{"formula": "tetragonal In2GaSn", "sg": "P4/mmm, #123", "xc": "r²SCAN", "absorption cross section per unit volume of a small sphere in water from 400 to 700 nm [μm²/μm³]": 3.8, "absorption cross section per unit volume of a small sphere in water from 700 to 1350 nm [μm²/μm³]": 1.3}
{"formula": "CsCl-type dysprosium monoantimonide", "xc": "r2SCAN+rVV10", "absorption cross section per unit volume of a small sphere in water from 400 to 700 nm [μm²/μm³]": 12, "absorption cross section per unit volume of a small sphere in water from 700 to 1350 nm [μm²/μm³]": 13}
{"formula": "tetragonal Ta2CN", "sg": "P4/mmm, #123", "xc": "r²SCAN", "absorption cross section per unit volume of a small sphere in water from 400 to 700 nm [μm²/μm³]": 28, "absorption cross section per unit volume of a small sphere in water from 700 to 1350 nm [μm²/μm³]": 1.4}
{"formula": "anti-PbO-type cobalt monoselenide", "xc": "r2SCAN+rVV10", "absorption cross section per unit volume of a small sphere in water from 400 to 700 nm [μm²/μm³]": 17, "absorption cross section per unit volume of a small sphere in water from 700 to 1350 nm [μm²/μm³]": 6.9}
{"formula": "CuAsS", "sg": "R-3m", "xc": "r2SCAN+rVV10", "absorption cross section per unit volume of a small sphere in water from 400 to 700 nm [μm²/μm³]": 14, "absorption cross section per unit volume of a small sphere in water from 700 to 1350 nm [μm²/μm³]": 19}
{"formula": "monoclinic Cu2ScTe3", "sg": "C2/m, #12", "xc": "r2SCAN+rVV10", "absorption cross section per unit volume of a small sphere in water from 400 to 700 nm [μm²/μm³]": 13, "absorption cross section per unit volume of a small sphere in water from 700 to 1350 nm [μm²/μm³]": 10}
{"formula": "tetragonal Sr2Ir4Ga3Ge", "sg": "P-4m2, #115", "xc": "r²SCAN", "absorption cross section per unit volume of a small sphere in water from 400 to 700 nm [μm²/μm³]": 17, "absorption cross section per unit volume of a small sphere in water from 700 to 1350 nm [μm²/μm³]": 5.3}
{"formula": "trigonal Y3As2P", "sg": "P-3m1, #164", "xc": "r²SCAN", "absorption cross section per unit volume of a small sphere in water from 400 to 700 nm [μm²/μm³]": 12, "absorption cross section per unit volume of a small sphere in water from 700 to 1350 nm [μm²/μm³]": 3.9}
{"formula": "tetragonal Mg2CuAg", "sg": "P4/mmm, #123", "xc": "r²SCAN", "absorption cross section per unit volume of a small sphere in water from 400 to 700 nm [μm²/μm³]": 12, "absorption cross section per unit volume of a small sphere in water from 700 to 1350 nm [μm²/μm³]": 3.1}
{"formula": "rhombohedral Ba2Mg2Zn15", "sg": "R-3m, #166", "xc": "r²SCAN", "absorption cross section per unit volume of a small sphere in water from 400 to 700 nm [μm²/μm³]": 9.9, "absorption cross section per unit volume of a small sphere in water from 700 to 1350 nm [μm²/μm³]": 2.8}
{"formula": "orthorhombic Er2Ni2In", "sg": "Cmmm, #65", "xc": "r²SCAN", "absorption cross section per unit volume of a small sphere in water from 400 to 700 nm [μm²/μm³]": 19, "absorption cross section per unit volume of a small sphere in water from 700 to 1350 nm [μm²/μm³]": 5.9}
{"formula": "cubic Ba6In2O", "sg": "Fm-3m, #225", "xc": "r²SCAN", "absorption cross section per unit volume of a small sphere in water from 400 to 700 nm [μm²/μm³]": 28, "absorption cross section per unit volume of a small sphere in water from 700 to 1350 nm [μm²/μm³]": 9.0}
{"formula": "LaAu2Bi", "sg": "P63/mmc", "xc": "r2SCAN+rVV10", "absorption cross section per unit volume of a small sphere in water from 400 to 700 nm [μm²/μm³]": 14, "absorption cross section per unit volume of a small sphere in water from 700 to 1350 nm [μm²/μm³]": 5.7}
{"formula": "tetragonal Pt6AuAl", "sg": "P4/mmm, #123", "xc": "r²SCAN", "absorption cross section per unit volume of a small sphere in water from 400 to 700 nm [μm²/μm³]": 15, "absorption cross section per unit volume of a small sphere in water from 700 to 1350 nm [μm²/μm³]": 3.7}
{"formula": "BaPtCuZn", "sg": "R3m", "xc": "r²SCAN", "absorption cross section per unit volume of a small sphere in water from 400 to 700 nm [μm²/μm³]": 22, "absorption cross section per unit volume of a small sphere in water from 700 to 1350 nm [μm²/μm³]": 7.7}
{"formula": "orthorhombic TaCrB", "sg": "Pnma, #62", "xc": "r²SCAN", "absorption cross section per unit volume of a small sphere in water from 400 to 700 nm [μm²/μm³]": 11, "absorption cross section per unit volume of a small sphere in water from 700 to 1350 nm [μm²/μm³]": 4.5}
{"formula": "hexagonal scandium monosulphide", "sg": "P63/mmc, #194", "xc": "r²SCAN", "absorption cross section per unit volume of a small sphere in water from 400 to 700 nm [μm²/μm³]": 36, "absorption cross section per unit volume of a small sphere in water from 700 to 1350 nm [μm²/μm³]": 9.3}
{"formula": "Ni3P", "sg": "Pnma", "xc": "r²SCAN", "absorption cross section per unit volume of a small sphere in water from 400 to 700 nm [μm²/μm³]": 21, "absorption cross section per unit volume of a small sphere in water from 700 to 1350 nm [μm²/μm³]": 5.1}
{"formula": "orthorhombic CaMgAl", "sg": "Imma, #74", "xc": "r²SCAN", "absorption cross section per unit volume of a small sphere in water from 400 to 700 nm [μm²/μm³]": 23, "absorption cross section per unit volume of a small sphere in water from 700 to 1350 nm [μm²/μm³]": 4.5}
{"formula": "Ta10Ge6B", "sg": "P-31m", "xc": "r²SCAN", "absorption cross section per unit volume of a small sphere in water from 400 to 700 nm [μm²/μm³]": 13, "absorption cross section per unit volume of a small sphere in water from 700 to 1350 nm [μm²/μm³]": 4.6}
{"formula": "Pd2CuZn5", "sg": "I4/mmm", "xc": "r²SCAN", "absorption cross section per unit volume of a small sphere in water from 400 to 700 nm [μm²/μm³]": 28, "absorption cross section per unit volume of a small sphere in water from 700 to 1350 nm [μm²/μm³]": 2.4}
{"formula": "orthorhombic Ru6Ga5Al", "sg": "Cmmm, #65", "xc": "r²SCAN", "absorption cross section per unit volume of a small sphere in water from 400 to 700 nm [μm²/μm³]": 22, "absorption cross section per unit volume of a small sphere in water from 700 to 1350 nm [μm²/μm³]": 5.8}
{"formula": "orthorhombic BaPt2Ge2", "sg": "Cmcm, #63", "xc": "r²SCAN", "absorption cross section per unit volume of a small sphere in water from 400 to 700 nm [μm²/μm³]": 17, "absorption cross section per unit volume of a small sphere in water from 700 to 1350 nm [μm²/μm³]": 4.7}
{"formula": "tetragonal TiTa5W2", "sg": "I4/mmm, #139", "xc": "r²SCAN", "absorption cross section per unit volume of a small sphere in water from 400 to 700 nm [μm²/μm³]": 14, "absorption cross section per unit volume of a small sphere in water from 700 to 1350 nm [μm²/μm³]": 5.5}
{"formula": "monoclinic Y2PtGa2", "sg": "C2/m, #12", "xc": "r²SCAN", "absorption cross section per unit volume of a small sphere in water from 400 to 700 nm [μm²/μm³]": 21, "absorption cross section per unit volume of a small sphere in water from 700 to 1350 nm [μm²/μm³]": 6.0}
{"formula": "tetragonal Sr10As4O3", "sg": "I4/mmm, #139", "xc": "r2SCAN+rVV10", "absorption cross section per unit volume of a small sphere in water from 400 to 700 nm [μm²/μm³]": 3.3, "absorption cross section per unit volume of a small sphere in water from 700 to 1350 nm [μm²/μm³]": 22}
{"formula": "tetragonal Y2Ti2Si2C", "sg": "I4/mmm, #139", "xc": "r²SCAN", "absorption cross section per unit volume of a small sphere in water from 400 to 700 nm [μm²/μm³]": 14, "absorption cross section per unit volume of a small sphere in water from 700 to 1350 nm [μm²/μm³]": 4.4}
{"formula": "monoclinic AgGa2Sn", "sg": "C2/c, #15", "xc": "r²SCAN", "absorption cross section per unit volume of a small sphere in water from 400 to 700 nm [μm²/μm³]": 7.2, "absorption cross section per unit volume of a small sphere in water from 700 to 1350 nm [μm²/μm³]": 1.7}
{"formula": "Co3Ge", "sg": "Pm-3m", "xc": "r²SCAN", "absorption cross section per unit volume of a small sphere in water from 400 to 700 nm [μm²/μm³]": 18, "absorption cross section per unit volume of a small sphere in water from 700 to 1350 nm [μm²/μm³]": 5.6}
{"formula": "Y4AuAl3", "sg": "P4/mmm", "xc": "r²SCAN", "absorption cross section per unit volume of a small sphere in water from 400 to 700 nm [μm²/μm³]": 15, "absorption cross section per unit volume of a small sphere in water from 700 to 1350 nm [μm²/μm³]": 4.3}
{"formula": "tetragonal Sc2Ni2Pd", "sg": "P4/mbm, #127", "xc": "r²SCAN", "absorption cross section per unit volume of a small sphere in water from 400 to 700 nm [μm²/μm³]": 17, "absorption cross section per unit volume of a small sphere in water from 700 to 1350 nm [μm²/μm³]": 4.8}
{"formula": "monoclinic Ca2HfNbN4", "sg": "P2/m, #10", "xc": "r²SCAN", "absorption cross section per unit volume of a small sphere in water from 400 to 700 nm [μm²/μm³]": 5.4, "absorption cross section per unit volume of a small sphere in water from 700 to 1350 nm [μm²/μm³]": 22}